compound  space group  case  theory  calculated band gap [eV]
Ta2TiSi3C6  P3m1  +1% biaxial strain in the (11-20) plane  HSE06  0.00
Ba3As2Sb  P-62m, no. 189  -  PBEsol+D3  0.19
V5Mn4Cu  P4/mmm  at 9 GPa  HSE06  0.00
SrP6  Fddd  at 4 GPa  SOGGA  0.00
SnCl3Br  Pmn2_1, no. 31  under 2 GPa pressure  LDA  2.47
C14H8Hg2I4S6  P-1, no. 2  +2.25% (001) biaxial strain  r2SCAN  2.12
KYHfTiO6  F-43m, no. 216  under 4 GPa pressure  PBE0  4.57
Pt9AuSn2  P4/mmm, no. 123  -  HSEsol  0.00
VCr7  I4/mmm  at 6 GPa  LDA  0.00
YSc2In2N5  R3m, no. 160  -  HSEsol  2.20
Fe6GaGe  P4/mmm, no. 123  +3% (001) biaxial strain  PBEsol+DMFT  0.00
RbMgCuTe2  I-4m2  +3% uniaxial strain along [110]  DD-RSH-CAM  3.08